Simulation summary

1. rhombohedral ScTiP2 in R-3m, keeping the ScHfP2 lattice: LDA mean density of states in a window of roughly ±0.2 eV centred on EF 0.547 states/eV per atom, average electron speed at the Fermi level 4.071 10⁵ m/s
2. rhombohedral Al3B2N3As2 in R3m: PBEsol mean density of states in a window of roughly ±0.2 eV centred on EF 0.121 states/eV per atom
3. hexagonal YRu3AlAs in P-6m2: HSEsol (remark: doubtful) mean density of states in a window of roughly ±0.2 eV centred on EF 0.577 states/eV per atom
4. tetragonal Nb2Co3NiSi4 in P-4m2: vdW-DF-cx mean density of states in a window of roughly ±0.2 eV centred on EF 0.614 states/eV per atom, electron spin polarization in an energy window around EF 1.52 %, largest on-site spin moment 0.078 Bohr magnetons
5. tetragonal Hf4Ru5Ga in P4/mmm: r2SCAN mean density of states in a window of roughly ±0.2 eV centred on EF 0.195 states/eV per atom, Hill-averaged shear modulus GH 106.3 GPa, Young's modulus (Voigt–Reuss–Hill average) 273.2 GPa, single-crystal elastic constant C11 399.6 GPa, single-crystal elastic constant C12 113.6 GPa, single-crystal elastic constant C13 117.8 GPa
6. hexagonal Zr6CrSb2 in P-62m: MVS mean density of states in a window of roughly ±0.2 eV centred on EF 0.874 states/eV per atom
7. Ta3NbRu3Co in Amm2: LAK (remark: doubtful: the average over energy may be far from the value at the Fermi level itself, and can even change the other way) mean density of states in a window of roughly ±0.2 eV centred on EF 0.747 states/eV per atom
8. orthorhombic Ba3Ge2Si2 in Immm: N12 mean density of states in a window of roughly ±0.2 eV centred on EF 0.650 states/eV per atom
9. Zr6GaN in R-3, on the lattice of Ti6GaN: HSE06 mean density of states in a window of roughly ±0.2 eV centred on EF 0.567 states/eV per atom
10. orthorhombic MnPt4Zn3 in Pmmm: r2SCAN mean density of states in a window of roughly ±0.2 eV centred on EF 0.218 states/eV per atom, electron spin polarization in an energy window around EF -10.46 %, largest on-site spin moment 4.177 Bohr magnetons
11. Fe3Pd3Mn2 in Pmmm, -0.8% biaxial strain in the (001) plane: r2SCAN (remark: not the ground state) mean density of states in a window of roughly ±0.2 eV centred on EF 0.558 states/eV per atom, electron spin polarization in an energy window around EF -55.45 %, largest on-site spin moment 3.964 Bohr magnetons, strain energy Es 1.294 meV atom⁻¹, mean in-plane stress (negative in compression) -1.755 GPa
12. hexagonal UCuGa in P6_3/mmc: HSE06 mean density of states in a window of roughly ±0.2 eV centred on EF 0.451 states/eV per atom, electron spin polarization in an energy window around EF 9.10 %, largest on-site spin moment 2.166 Bohr magnetons
13. Y2Al3Si2 in C2/m, -3.6% biaxial strain in the (100) plane: r²SCAN+SOC mean density of states in a window of roughly ±0.2 eV centred on EF 0.279 states/eV per atom
14. tetragonal TaPd6Zn in P4/mmm, at a pressure of 6 GPa: HSE06 (remark: doubtful) mean density of states in a window of roughly ±0.2 eV centred on EF 0.220 states/eV per atom
15. orthorhombic RbMgInTe2 in Cmme: PBEsol mean density of states in a window of roughly ±0.2 eV centred on EF 0.179 states/eV per atom
16. tetragonal HfIr5Cd4 in P4/mmm: OFR2 mean density of states in a window of roughly ±0.2 eV centred on EF 0.565 states/eV per atom
17. InPb2 in I4/mmm: LDA mean density of states in a window of roughly ±0.2 eV centred on EF 0.489 states/eV per atom
18. Sc3As2Te in P-3m1: HSE06 mean density of states in a window of roughly ±0.2 eV centred on EF 0.224 states/eV per atom
19. monoclinic Nb2NiPt in P2/m: r2SCAN mean density of states in a window of roughly ±0.2 eV centred on EF 0.942 states/eV per atom
20. CsCl-type cobalt monosilicide, ε_[001] = +0.8%, uniaxial: N12 mean density of states in a window of roughly ±0.2 eV centred on EF 0.917 states/eV per atom, average electron speed at the Fermi level 2.595 10⁵ m/s, electron spin polarization in an energy window around EF -51.30 %, largest on-site spin moment 0.456 Bohr magnetons, strain energy Es -0.407 meV atom⁻¹, uniaxial tensile stress (negative in compression) -0.819 GPa
21. monoclinic Pt2Ni3B2 in C2/m, at a pressure of 3 GPa: r²SCAN+rVV10 mean density of states in a window of roughly ±0.2 eV centred on EF 0.450 states/eV per atom
22. tetragonal Ti4RuRh in P4/mmm: MS-B86bl (remark: doubtful: the cell isn't fully relaxed) mean density of states in a window of roughly ±0.2 eV centred on EF 0.735 states/eV per atom
23. rhombohedral VSi4C5 in R3m: r2SCAN mean density of states in a window of roughly ±0.2 eV centred on EF 0.136 states/eV per atom, electron spin polarization in an energy window around EF 71.12 %, largest on-site spin moment 0.772 Bohr magnetons
24. tetragonal Sc2FeAl4Si2 in I4/mmm: PBEsol mean density of states in a window of roughly ±0.2 eV centred on EF 0.450 states/eV per atom, Hill-averaged shear modulus GH 62.76 GPa, Young's modulus (Voigt–Reuss–Hill average) 157.3 GPa, single-crystal elastic constant C11 184.7 GPa, single-crystal elastic constant C12 63.96 GPa, single-crystal elastic constant C13 62.03 GPa
25. Ca5Au4In in P4/mmm: LAK mean density of states in a window of roughly ±0.2 eV centred on EF 0.604 states/eV per atom
26. cubic copper germanide in Pm-3m: MS1 mean density of states in a window of roughly ±0.2 eV centred on EF 0.300 states/eV per atom, average electron speed at the Fermi level 10.13 10⁵ m/s
27. orthorhombic IrCuO4 in Cmmm: PBEsol mean density of states in a window of roughly ±0.2 eV centred on EF 0.702 states/eV per atom, electron spin polarization in an energy window around EF 20.99 %, largest on-site spin moment 0.109 Bohr magnetons
28. orthorhombic CuZnBi in Cmcm: vdW-DF2 mean density of states in a window of roughly ±0.2 eV centred on EF 0.273 states/eV per atom
29. monoclinic Y2Ag2Al3 in C2/m: PBEsol mean density of states in a window of roughly ±0.2 eV centred on EF 0.496 states/eV per atom
30. FeRh3Al2 in P4/mmm, -1.6% biaxial strain in the (001) plane: PBEsol mean density of states in a window of roughly ±0.2 eV centred on EF 0.490 states/eV per atom, electron spin polarization in an energy window around EF -60.73 %, largest on-site spin moment 3.085 Bohr magnetons, magnetocrystalline anisotropy energy (positive for an easy axis) 0.011 meV atom⁻¹, MAE density (easy axis if positive) 0.137 MJ/m³, orbital contribution to the magnetic moment of the most magnetic element 0.050 Bohr magnetons
31. hexagonal VRh7 in P-6m2: TASK mean density of states in a window of roughly ±0.2 eV centred on EF 1.116 states/eV per atom
32. B2 CoAl in Pm-3m: M06-SX mean density of states in a window of roughly ±0.2 eV centred on EF 0.134 states/eV per atom